Computed values

Crystal & Symmetry & Case & Functional & Result \\
\hline
K$_2$TlInCl$_8$ & I$\bar{4}$ & at 2 GPa & TASK & theoretical band gap 3.61 eV \\
CrHfAs$_2$ & P$\bar{3}$m1 & (0001)-plane biaxial strain: +1% & r2SCAN & magnetic moment 0.00 μB per atom \\
GaAlBAs$_3$ & C222$_1$ & - & PBEsol & longitudinal speed of sound in a polycrystal 5.801 km/s; transverse speed of sound in a polycrystal 3.417 km/s; elastic Debye temperature 421.0 K \\
strontium pyrotantalate & C2/m & - & PET-OMAD-S (machine-learned potential) & bulk modulus 88 GPa \\
Hf$_2$PdSi$_2$ & Immm & at 1.5 GPa & PET-OMat-S (machine-learned potential) & volume 16.6 Å³ per atom \\
SnSi$_2$ & P3m1 & (0001)-plane biaxial strain: +1.2% & r2SCAN & theoretical band gap 0.24 eV \\
TaVSi & Imma & - & HSE06 & theoretical band gap 0.00 eV \\
InAlO3 & R3m & +0.5% uniaxial strain along [11-20] & r2SCAN & lowest optical phonon at the zone centre (negative if imaginary) 188.3 cm⁻¹; mean lattice thermal conductivity at 300 K 28.99 W/(m K); lattice thermal conductivity across the c axis at 300 K 30.87 W/(m K); lattice thermal conductivity along the c axis at 300 K 25.23 W/(m K); mean lattice thermal conductivity at 300 K with a single isotope of each element 29.05 W/(m K) \\